Simulation summary

otherwise H-saturated Si(001)(2×1), reaction GaCl3(g) → GaCl2* + Cl* (dissociative adsorption) at the two atoms of one dimer (bare Si and bare Si), 2.36 nm² cell | RPBE//r2SCAN+rVV10 (remark: not checked against measurements) | ΔE_rxn from the separated reactants to the product: -2.00 eV
the reaction NH3* → NH2* + H* on Mo(110) precovered with 4.5 N(CH3)2 per nm², 1.12 nm² cell | RPBE//rev-vdW-DF2 (remark: not checked against measurements; the layer rearranges into a higher form than its reference, and a lower one may exist) | ΔrE for separately adsorbed species: -0.79 eV
SiFI3(ads) → SiFI2(ads) + I(ads) on NiSi(111) with mixed Ni/Si termination | optB88-vdW//rev-vdW-DF2 (remark: not checked against measurements) | ΔrE for separately adsorbed species: -1.71 eV
clean TiN(100) surface, reaction HfCp2Me2 → C12H15Hf* + H* (by C-H scission, with the H going to the surface's N; HfCp2Me2 = bis(cyclopentadienyl)dimethylhafnium), 1.16 nm² cell | optB88-vdW//r2SCAN+rVV10 (remark: not checked against measurements) | ΔE, separated reactants → adsorbed products: -0.14 eV
CH3C(C)CHCC(a) → CH3C(C)CHC(a) + C(a) on Ru(0001) precovered with 11.8 × 10¹⁴ O atoms/cm², 1.02 nm² cell | RPBE//rev-vdW-DF2 (remark: not checked against measurements) | ΔrE for separately adsorbed species: 0.61 eV
BCl_ads → B_ads + Cl_ads on the (111) surface of rhodium | RPBE//rev-vdW-DF2 (remark: not checked against measurements) | ΔrE for separately adsorbed species: 0.61 eV
Cl–H bond scission in adsorbed HCl on Ir(111) with a Cl precoverage of 6.8 × 10^14 cm⁻², 1.03 nm² cell | optB88-vdW//rev-vdW-DF2 (remark: not checked against measurements; an adsorbed state may be short-lived) | ΔrE for separately adsorbed species: -0.84 eV
amorphous organosilicate dielectric (SiCOH) containing one -CH3 group per silicon atom (simulated as Si22C22O33H66), reaction Si-CH3 + H2 → Si-H + CH4 of one molecule with one Si-CH3 bond, at one 1.85 Å bond picked for a low transition state, with the attacked Si bonded to 2 O and 2 C, and the leaving C to 3 H and 1 Si at angles of 111°, 111° and 113° to the bond | r2SCAN+rVV10 (remark: this method missed its lab check on reaction energies; the glass is a bond-switching model) | ΔE_rxn (vs. free molecule + empty glass, by-product removed to the gas phase, negative = favourable): -0.01 eV
a-Al2O3 (7.2 OH/nm²), reaction OH* + AcOH → OAc* + H2O (AcOH = acetic acid), 1.11 nm² cell | HSE06-D3(BJ)//r2SCAN+rVV10 (remark: not checked against measurements; one patch of a glass that a learned potential made; the slab has a lower form) | ΔE, separated reactants → adsorbed products: -0.94 eV
the reaction SiHF3* → SiHF2* + F* on Si-terminated TaSi2(10-12) | rev-vdW-DF2 (remark: not checked against measurements) | ΔrE for separately adsorbed species: -0.19 eV
a-Si3N4 surface bearing 4.3 NH2 groups and 4.3 NH groups per nm², reaction [C4H7O2]* + Ru(tmm)(CO)3 → [C4H7O2]Ru(tmm)(CO)2* + CO (Ru(tmm)(CO)3 = tricarbonyl(trimethylenemethane)ruthenium) at a full inhibitor layer of butanoic acid (bound by nPrCOOH + NH2* → C4H7O2* + NH3; 4.3 per nm²), less one molecule per cell,, 1.16 nm² cell | optB88-vdW//r2SCAN+rVV10 (remark: not checked against measurements; its edge-sharing tetrahedra may be unusually reactive; one patch of a glass that a learned potential made; the slab has a lower form) | ΔE, separated reactants → adsorbed products: 1.03 eV | reaction energy to the fully separated products, referenced to the separated reactants: 1.13 eV
fragmentation of adsorbed Ti(C2H4)F3 into TiF3 and C2H4 adspecies on Al-terminated Al3Ti(110) | RPBE//rev-vdW-DF2 (remark: this method puts whole depositions too far uphill) | ΔrE for separately adsorbed species: 0.69 eV
a-SiO2 (4.1 OH/nm²), reaction O-H* + MoCl5 → O-MoCl4* + HCl at a full inhibitor layer of ethanol (bound by EtOH + OH* → C2H5O* + H2O; 3.4 per nm²), less one molecule per cell,, 1.45 nm² cell | optB88-vdW//r2SCAN+rVV10 (remark: not checked against measurements; one patch of a glass that a learned potential made; the slab has a lower form) | reaction energy to the fully separated products, referenced to the separated reactants: -0.62 eV
the reaction COH* → CO* + H* on Al-terminated RuAl(100) | rev-vdW-DF2 (remark: not checked against measurements) | ΔrE for separately adsorbed species: -0.90 eV
otherwise clean 1 ML Ge/Si(001)-(2×1), reaction SiH3* → SiH2* + H* (decomposition of an adsorbed fragment; the group's H moves to a surface Ge atom that is three or more bonds from its site, and its Si atom bonds to a surface Ge atom that is two bonds from its site) at the two atoms of one dimer (Ge-SiH3 and Ge-H), 2.36 nm² cell | HSE06-D3(BJ)//r2SCAN+rVV10 (remark: not checked against measurements; a state with two lone dangling bonds may have a lower, spin-polarized form) | energy change of the reaction: 0.18 eV
reaction BC* → B* + C* on Al/Sc-terminated Al3Sc(111) | rev-vdW-DF2 (remark: not checked against measurements; the surface itself rearranges; an adsorbed atom has sunk below the surface) | ΔrE for separately adsorbed species: 0.24 eV
iodine transfer from adsorbed SiI2N(C(CH3)(NCH3))(CH3) to the Ni-terminated δ-Ni2Si(100) surface (b < a < c cell) leaving adsorbed SiIN(C(CH3)(NCH3))(CH3) | r2SCAN+rVV10//rev-vdW-DF2 (remark: not checked against measurements; an adsorbate has partly split) | ΔrE for separately adsorbed species: -1.14 eV
a-HfO2 (6.7 OH/nm²), reaction O-H* + HfCp(NMe2)3 → O-Hf(C5H5)(NMe2)2* + HNMe2 (HfCp(NMe2)3 = (cyclopentadienyl)tris(dimethylamido)hafnium) at a full inhibitor layer of butanethiol (bound by BuSH + OH* → C4H9S* + H2O; 3.3 per nm²), less one molecule per cell,, 1.19 nm² cell | rev-vdW-DF2//r2SCAN+rVV10 (remark: not checked against measurements; one patch of a glass that a learned potential made) | ΔE, separated reactants → adsorbed products: -0.92 eV
amorphous TiO2 with 4.1 OH per nm², reaction O-H* + Hf(NMe2)4 → O-Hf(NMe2)3* + HNMe2 (Hf(NMe2)4 = tetrakis(dimethylamido)hafnium) at a full inhibitor layer of 3-hexyne (bound by hexyne + H* → C6H11*; 2.7 per nm²), less one molecule per cell,, 1.46 nm² cell | rev-vdW-DF2//r2SCAN+rVV10 (remark: not checked against measurements; one patch of a glass that a learned potential made) | ΔE, separated reactants → adsorbed products: -2.17 eV
elementary step CH3N(CH2)CH3* + * → CH3N(CH2)CH2* + H* on Ni(111) | rev-vdW-DF2 (remark: not checked against measurements) | ΔrE for separately adsorbed species: -0.02 eV
bare Cu(111), reaction C4H10N* → C4H9* + HN* at a full inhibitor layer of butylamine (bound by BuNH2 → C4H10N* + ½ H2; 6.1 per nm²), 1.48 nm² cell | RPBE//r2SCAN+rVV10 (remark: r2SCAN+rVV10 missed its lab check on layers' densities and losses; the products may lie far above their lowest places) | reaction energy before product desorption: 2.02 eV
reaction WO(Cp)* → W(Cp)* + O* on W(110) | RPBE//rev-vdW-DF2 (remark: this method puts whole depositions too far uphill) | ΔrE for separately adsorbed species: -0.24 eV
Si3H8 dissociation into SiH3SiH2 and SiH3 on the Si-terminated (011) surface of MnP-type RhSi (lattice axes b < a < c) | optB88-vdW//rev-vdW-DF2 (remark: not checked against measurements; an adsorbate has partly split) | ΔrE for separately adsorbed species: -1.73 eV
a-InGaZnO4 with 6.9 OH/nm², reaction O-H* + O-Zr(NMe2)3* → (O)2Zr(NMe2)2* + HNMe2 (later ligand exchange; following O-H* + Zr(NMe2)4 → O-Zr(NMe2)3* + HNMe2; the grafted Zr is bonded to one O and one OH of the surface), 1.16 nm² cell | HSE06-D3(BJ)//r2SCAN+rVV10 (remark: not checked against measurements; may be largely strain; one patch of a glass that a learned potential made; other bonds change too) | energy of reaction to the separated products: 0.06 eV | reaction energy with products still adsorbed: -0.83 eV | E_des of the gaseous product: 0.89 eV